Simulation summary

## (110)-oriented CuCl surface, reaction Cu* + Cl* + H2O(g) → Cu(OH)* + HCl(g) at a top Cu atom (originally bonded to 3 Cl), 1.60 nm² surface cell
r²SCAN+rVV10 results
remark: not checked against measurements; the whole slab distorted, so it may not be the real surface
reaction energy of the ligand's uptake: 0.89 eV

## amorphous In-Ga-Zn oxide (In:Ga:Zn = 1:2:1), O atom (bonded to 2 In and 2 Ga; 3.93 Å from the defect) at interstitial H (charge -1; as a hydroxyl; nearest metals Zn at 2.3 Å, Ga at 2.6 Å, In at 2.7 Å, In at 2.7 Å and In at 2.8 Å)
r²SCAN results
remark: not checked against measurements; a learned potential made the glass; metals trap two of the electrons, and in HSE06 such forms are almost never as stable as charge +1; includes a lasting rearrangement of the glass; without the cell's charged background, about 0.2 eV higher per unit of positive charge; with the core hole its sign may differ
initial-state O 1s binding-energy shift (relative to its element's mean in the defect-free film): 0.80 eV
initial-state O 1s binding-energy shift (relative to the same atom without the defect): 0.00 eV

## cubic Y2O3 (space group Ia-3, #206), calcium replacing yttrium next to hafnium replacing yttrium, ground-state structure at each charge state q
HSEsol results
remark: the supercell may bias an open shell's anisotropy; unreliable, as a carrier is only weakly bound; not checked against measurements
slope of the formation energy with tensile biaxial strain in the (001) plane (charge -1, Fermi level at the valence band top, minimum over orientations): 22 meV/%
slope of the formation energy with tensile biaxial strain in the (001) plane (charge -1, Fermi level at the valence band top, maximum over orientations): 32 meV/%
slope of the formation energy with tensile strain under uniaxial stress along [110] (charge -1, Fermi level at the valence band top, minimum over orientations): -4 meV/%
slope of the formation energy with tensile strain under uniaxial stress along [110] (charge -1, Fermi level at the valence band top, maximum over orientations): 26 meV/%

## amorphous In-Ga-Zn-O (In:Ga:Zn = 3:1:1), In atom (bonded to 6 O at 2.12 to 2.30 Å), quenched, defect-free, sample ID 8
HSE06 on r²SCAN geometries results
remark: such values missed their lab check, which had only other elements; a learned potential made the glass
quadrupole coupling C_Q of ¹¹⁵In: 234 MHz

## H-terminated 4H-SiC(000-1) (one H per surface C atom), etch step (*Si)3CH + NF2(g) → (*Si)3C• + NHF2(g) (NF2• taking H), 0.98 nm² surface cell
HSE06-D3(BJ)//r²SCAN+rVV10 with a CCSD(T) cluster correction results
remark: not checked against measurements; on the hexagonally stacked one of this polytype's two terraces
reaction energy (from the separated reactants to the separated products): 1.10 eV

## HfO2 (space group Pca21), N on O's site next to Sr on Hf's site, charge -1, at a 3-fold site of O, C1 symmetry, atom: the defect's N, with 1 O, 3 Hf and 1 Sr as neighbours
r²SCAN results
single-atom (Einstein) wavenumber (stiffest axis, with all other atoms held): 716 cm-1
single-atom (Einstein) wavenumber (middle axis, with all other atoms held): 608 cm-1
single-atom (Einstein) wavenumber (softest axis, with all other atoms held): 350 cm-1

## amorphous ternary oxide containing gallium and zinc in a mole ratio of 5 to 1, O atom (bonded to 3 Ga; 3.66 Å from the defect) at interstitial H (charge +1; as a hydroxyl; nearest metals Ga at 2.3 Å, Ga at 2.4 Å, Ga at 2.5 Å, Ga at 2.6 Å and Ga at 3.4 Å)
LAK on r²SCAN geometries results
remark: such values missed their lab check; a learned potential made the glass; includes a lasting rearrangement of the glass
quadrupole coupling C_Q of ¹⁷O: 5.92 MHz

## HfZrO4 (space group Pc, #7), aluminum replacing zirconium next to yttrium replacing zirconium, polar orthorhombic phase, Hf and Zr in alternate (001) planes, charge -1, spin 1/2, about C1 symmetry, nucleus: Zr with 7 O at 2.06 to 2.25 Å, 3.6 Å from the atom with the most spin
DD-PBE0 on HSE06 geometries results
remark: this charge is never the stable one; the isotropic part lacks core polarization
axial ⁹¹Zr hyperfine coupling b (A∥ = a + 2b): -0.30 MHz

## α-Al2O3 (0001) (hydroxylated, bridging OH: 15.3 nm⁻²), Si atom (in a molecule with no bond to the surface; bonded to H and 3 N) of intact adsorbed SiH(NMe2)3, θ = 0.73 nm⁻²
r²SCAN ΔSCF on r²SCAN+rVV10 geometries results
remark: not checked against measurements
core-level Si 2p3/2 binding-energy shift (relative to Si bonded to H and 3 N in gaseous SiH(NMe2)3): -0.81 eV
initial-state part of the Si 2p3/2 shift (relative to Si bonded to H and 3 N in gaseous SiH(NMe2)3): -0.10 eV
final-state (screening) part of the Si 2p3/2 shift (relative to Si bonded to H and 3 N in gaseous SiH(NMe2)3): -0.71 eV

## gas-phase protolysis MgCp2 + CH3OH → Mg(CH3O)Cp + CpH
ωB97X-D3(BJ) results
Mg-O distance (new bond in the first product): 1.77 Å
Mg-O Mayer bond order (new bond in the first product): 0.80
Hirshfeld charge on the Mg in the first product: 0.61 e
H-C distance (new bond in the second product): 1.11 Å
H-C Mayer bond order (new bond in the second product): 0.92

## H3O⁺-assisted hydrolysis of Al(OH)F(H2O)–NHAl(OH)2(H2O) (a cluster mimicking AlN) at the Al–N bond in water, extra explicit H2O: 3, etchant: 1 mol/L, reaction type: hydrolysis
PBE0-D3(BJ)/SMD//B3LYP-D4 results
remark: this method missed its lab check; includes the metal's uptake of water; the metal may hold too few waters; forms with a further bridge, which can be much lower, were left out
Gibbs energy of the reactant complex relative to the separated reactants (25 °C): -31.8 kJ/mol
Gibbs energy of the transition state relative to the separated reactants (Al-N breaks and H transfer, 25 °C): 34.1 kJ/mol
Gibbs energy of the product complex relative to the separated reactants (25 °C): -86.5 kJ/mol

## restructured clean m-ZrO2(001) after adsorption of 5.6 HF molecules per nm², removal of one surface atom as ZrF4(g), 1.07 nm² surface cell
RPBE//r²SCAN+rVV10 results
remark: not checked against measurements; a rebuilt layer, which a real surface needn't reach; an upper bound
removal energy (at the easiest site found, with any ligands taken from the surface): 2.31 eV

## reactant adduct in the vapor-phase ligand-exchange step RhHCl2 + SiH4 → RhH2Cl + SiH3Cl, triplet electronic state
ωB97M-V//ωB97X-D3(BJ) results
remark: not checked against measurements
enthalpy at 298 K relative to the separated reactants: -29.9 kJ/mol

## cubic BAs (space group F-43m, #216), calcium replacing boron
DD-RSH-CAM results
remark: this method missed its lab check
transition level above valence band (0/-1): 0.75 eV
transition level below conduction band (0/-1): 1.05 eV

## clean Ge(001)-2×1, neutral Bi atom on Ge's site, 1.28 nm² cell
r²SCAN+rVV10 results
mean length of the Bi atom's bonds to the host (in the ninth atomic layer): 2.69 Å

## amorphous In-Zn oxide (In:Zn = 2:1), O atom (bonded to 3 In at 2.04 to 2.15 Å), defect-free, quenched sample 6
r²SCAN results
remark: such values missed their lab check; a learned potential made the glass
quadrupole coupling C_Q of ¹⁷O: 6.01 MHz
field-gradient asymmetry η: 0.63

## elementary step SiH4* → SiH3* + H* on the Si termination of tetragonal WSi2(112) at 6.4 nm⁻² Br precoverage, surface cell area 1.24 nm²
rev-vdW-DF2 results
remark: the layer has a lower arrangement that the search missed; the surface itself rearranges
Si-H distance in the transition state (breaking bond): 1.57 Å
magnitude of the transition state's imaginary frequency (rigid slab): 34 cm-1
net Bader charge on the adsorbate in the transition state: 0.01 e
zero-point correction to the forward barrier: -0.01 eV

## perovskite SrZrO3 with 2 Bi substituting for Sr and 1 Sr vacancy per 8 formula units, lowest-energy configuration found, zero stress, space group Pm, pseudocubic axes with a ≤ b ≤ c
PBEsol on r²SCAN+rVV10 geometries results
remark: this method missed its lab check
optical permittivity along a: 5.14
optical permittivity along b: 4.85
optical permittivity along c: 4.99

## ZnTe:Cu (F-43m, N_Cu = 5.6×10²⁰ cm⁻³, 3.12% of Zn sites), non-SOC calculation, ordered array of charge-neutral dopants, undoped r2SCAN+rVV10 cell parameters
LAK on r²SCAN geometries results
remark: not checked against measurements
Fermi level below the valence band edge: 0.133 eV
Fermi level below the conduction band edge: 2.153 eV

## scission of the Si-N bond of SiF3-NHSiF3 (a Si3N4 model cluster) by OH⁻ in aqueous solution, associative pathway, 3 additional explicit waters, etchant concentration 1 mol/L
LC-ωPBE-D3(BJ)/SMD//B3LYP-D4 results
remark: this method missed its lab check; the change with temperature is unreliable; ωB97M-V's Si-N barriers are far below those from measured etch rates
log10 of the Eyring rate per bond in s⁻¹ (80 °C, 1 mol/L of etchant): 0.6

## uncovered (111) face of aluminum, surface Al atom (bonded to 6 Al, and to C of the adsorbate; 0.6 Å above the adsorbate-free surface's top heavy atom; one of 2 alike) beside the adsorbed product of the step AlMe2* → AlMe* + Me* (earlier: AlMe3 monomer dissociates at its bond to Me), θ = 0.91 nm⁻²
r²SCAN on r²SCAN+rVV10 geometries results
remark: the product may have lower forms
Bader charge of Al (ground state): 1.02 e
Bader charge of Al (with the core hole, counting its charge): -0.19 e

## hexagonal TaSi2 (space group P6222, #180), freestanding 0.43 nm (10-11) film, 11 atomic layers, symmetric Si termination, as-cut d12 = 0.67 Å to the subsurface Si layer, T = 300 K, I ∥ [1-210]
r²SCAN results
remark: not checked against measurements; magnetic here, unlike the bulk, perhaps spuriously; functionals differ widely on its moments; very sensitive to the Fermi level
ballistic conductance per width (Fermi level shifted by -0.2 eV): 2.13 G₀/nm
ballistic conductance per width (Fermi level shifted by -0.1 eV): 2.14 G₀/nm
ballistic conductance per width (Fermi level shifted by +0.1 eV): 2.02 G₀/nm
ballistic conductance per width (Fermi level shifted by +0.2 eV): 1.70 G₀/nm

## intermediate minimum on the reaction profile for Ge–Si scission by NH2O⁻ in the water-solvated SiGe model cluster GeH(SiH3)(OH)-SiH3, 3 further explicit waters, etchant at 1 mol/L, direct path with no adduct; at this point: with the bond broken and a new group on the center
B3LYP-D4/C-PCM results
Ge-Si distance (bond to the leaving group): 4.255 Å

## amorphous In-Ga-Zn oxide (In:Ga:Zn = 1:1:4), O atom (bonded to 1 In and 3 Zn; 2.67 Å from the defect) (the lower in coupling of 2 such) at an O vacancy with one H 4.2 Å away (charge -1; as H on metal; the missing O was bonded to 4 Zn; the metals nearest to the vacant site are Zn at 1.5 Å, Zn at 1.7 Å, In at 2.1 Å, Zn at 2.7 Å and Zn at 3.3 Å)
r²SCAN results
remark: such values missed their lab check; a learned potential made the glass; it may ionize in a larger cell; metals trap two of the electrons, and in HSE06 such forms are almost never as stable as charge +1
quadrupole coupling C_Q of ¹⁷O: 1.59 MHz
field-gradient asymmetry η: 0.74

## cubic Al8SbAs7 (space group F-43m, #216), phosphorus interstitial, chemically ordered alloy
DD-RSH-CAM results
remark: a lower state may be missing; a charge may not be stable; this method missed its lab check on levels
zero phonon line (hole capture at charge 0): 0.90 eV

## bond scission (CH3)3CNH2(a) → CH3C(CH2)(CH3)NH2(a) + H(a) on Ru(0001) with an ethylbenzene adlayer of 1.3 molecules/nm², 1.59 nm² cell, PhEt: ethylbenzene
harmonic transition-state theory on rev-vdW-DF2 results
remark: this method missed its lab check on clean surfaces' barriers; may be too fast, as any rise to the separated fragments isn't counted
log10 of the forward rate constant in s⁻¹ (200 °C): 6.5
log10 of the forward rate constant in s⁻¹ (300 °C): 7.5
log10 of the forward rate constant in s⁻¹ (400 °C): 8.2

## amorphous In-Ga-Zn-O (In:Ga:Zn = 4:1:1), O atom (bonded to 4 In; 3.57 Å from the defect) at an O vacancy (charge 0; the missing O was bonded to 3 In; nearest metals In at 1.5 Å, In at 2.3 Å, In at 2.8 Å, In at 3.8 Å and In at 3.9 Å)
LAK on r²SCAN geometries results
remark: such values missed their lab check; a learned potential made the glass; includes a lasting rearrangement of the glass
quadrupole coupling C_Q of ¹⁷O: -1.49 MHz

## β-Si3N4(0001) with 6.0 NH2 and 6.0 NH per nm², band of the antisymmetric Si-N stretch of NH bonded to two Si (one mode per cell) at the reacting site after the step N-H* + SiPh(OMe)3 → N-SiPh(OMe)2* + MeOH, 1.5 nm² cell
rev-vdW-DF2 results
remark: such values missed their lab check in r2SCAN+rVV10; the product may have lower forms
harmonic wavenumber: 957 cm-1

## β-Ga2O3 (space group C2/m), interstitial C, charge +4, no free-carrier scattering, 1e20 defects/cm³
HSE06 (partly with r²SCAN force constants) + T-matrix and Boltzmann transport results
remark: the same calculation in r2SCAN missed its lab check on dopants that give free carriers; the defect's scattering is probably a little low; rough, as a distortion around the defect is nearly unstable
mean phonon-defect scattering rate from the force-constant change alone (1.5 THz): 78 ns⁻¹
mean phonon-defect scattering rate from the force-constant change alone (2 THz): 150 ns⁻¹
mean phonon-defect scattering rate from the force-constant change alone (3 THz): 250 ns⁻¹
mean phonon-defect scattering rate from the force-constant change alone (4 THz): 210 ns⁻¹
mean phonon-defect scattering rate from the force-constant change alone (6 THz): 220 ns⁻¹

## silicon (100)-(2×1) surface, dimer dangling bonds each saturated by one H, reaction Si-H* + VOCl3 → Si-VOCl2* + HCl (ligand exchange on a hydrogen-ended surface), 1.18 nm² surface cell
r²SCAN+rVV10 results
remark: not checked against measurements
activation barrier (from the adsorbed state): 1.37 eV
transition-state energy (relative to the separated reactants): 0.99 eV
reverse barrier (from the adsorbed products): 0.15 eV

## AlN, nickel interstitial, q = +1, 1 unpaired spin
GGA-PBEsol results
remark: sensitive to a small gap between the defect's levels
stretching force constant between Ni and N (the 4th nearest N): -1.1 eV/Å²

## cubic Rh (space group Fm-3m, #225), randomly distributed Ta_Rh substitutional defects, defect-to-lattice-site ratio 2.9:100
GGA-PBEsol results
density: 12.9 g/cm³
volume change from the perfect crystal with as many sites (uncertain by 0.5 points or more): 0.8 %